{"formula": "near-interface O_i at the GaN(0001)/Al2O3 interface", "case": "2.2 Å into the GaN from interface 1, the Ga face, (0001), of GaN against Al2O3, bonded to 4 Ga at charge +2, bonded to 3 Ga at charge -2", "xc": "HSE06", "remark": "one site in one model; includes a wider rearrangement of the stack; the defect moves or rebonds away from this site; its depth differs with its charge; this method missed its lab check; includes rebonding", "vertical CTL from q = +1 to q = 0 with respect to the GaN VBM [eV]": 3.40, "E_relax after vertical transition (+1 → 0) [eV]": 1.52, "total mass-weighted displacement, +1/0 [amu^½ Å]": 16.0}
{"formula": "a Ga vacancy near the interface of HfO2 on GaN(0001)", "case": "6.1 Å into the GaN from interface 1, the Ga face, (0001), of GaN against HfO2, at a site bonded to 4 N", "xc": "HSE06", "remark": "one site in one model; not converged with the cell's size; an unsure charge correction; this method missed its lab check", "vertical CTL from q = -2 to q = -3 with respect to the GaN VBM [eV]": 2.38, "E_relax after vertical transition (-2 → -3) [eV]": 0.73, "vertical CTL from q = -3 to q = -2 with respect to the GaN VBM [eV]": 1.07, "E_relax after vertical transition (-3 → -2) [eV]": 0.57, "total mass-weighted displacement, -2/-3 [amu^½ Å]": 2.1}
{"formula": "an O vacancy near the interface of Al2SiO5 on GaN(0001)", "case": "1.1 Å into the amorphous Al2SiO5 from interface 2, the N face, (000-1), of GaN against Al2SiO5, at a site bonded to 2 Al + 1 Si", "xc": "HSE06", "remark": "one site in one model; a metastable level; this method missed its lab check; includes rebonding", "vertical CTL from q = 0 to q = +1 with respect to the GaN VBM [eV]": 0.22, "E_relax after vertical transition (0 → +1) [eV]": 1.61, "total mass-weighted displacement, +1/0 [amu^½ Å]": 5.1}
{"formula": "gallium vacancy in the vicinity of the interface between a pseudomorphic Al0.5Ga0.5N layer and GaN(0001)", "case": "6.2-Å depth in GaN relative to interface 1, (0001) (Ga-polar) GaN face adjoining Al0.5Ga0.5N, bonded to 4 N atoms", "xc": "HSE06", "remark": "one site in one model; this method missed its lab check", "vertical CTL from q = 0 to q = -1 with respect to the GaN VBM [eV]": 1.83, "E_relax after vertical transition (0 → -1) [eV]": 0.45, "vertical CTL from q = -1 to q = 0 with respect to the GaN VBM [eV]": 0.90, "E_relax after vertical transition (-1 → 0) [eV]": 0.49, "total mass-weighted displacement, 0/-1 [amu^½ Å]": 1.7}
{"formula": "vacant N site near the boundary between SiO2 and GaN(1-100)", "case": "in GaN, 4.4 Å from interface 1, bonded to 4 Ga atoms", "xc": "HSE06", "remark": "one site in one model; this method missed its lab check", "vertical CTL from q = 0 to q = -1 with respect to the GaN VBM [eV]": 3.78, "E_relax after vertical transition (0 → -1) [eV]": 0.70, "vertical CTL from q = -1 to q = 0 with respect to the GaN VBM [eV]": 2.33, "E_relax after vertical transition (-1 → 0) [eV]": 0.76, "total mass-weighted displacement, 0/-1 [amu^½ Å]": 3.1}
{"formula": "gallium vacancy in the vicinity of the interface between a pseudomorphic Al0.25Ga0.75N layer and GaN(0001)", "case": "1.6-Å depth in GaN relative to interface 2, (000-1) (N-polar) GaN face adjoining Al0.25Ga0.75N, bonded to 4 N atoms", "xc": "HSE06", "remark": "one site in one model; a metastable level; a broken-symmetry spin state; this method missed its lab check", "vertical CTL from q = +1 to q = 0 with respect to the GaN VBM [eV]": 1.07, "E_relax after vertical transition (+1 → 0) [eV]": 0.36, "vertical CTL from q = 0 to q = +1 with respect to the GaN VBM [eV]": 0.36, "E_relax after vertical transition (0 → +1) [eV]": 0.35, "total mass-weighted displacement, +1/0 [amu^½ Å]": 1.5}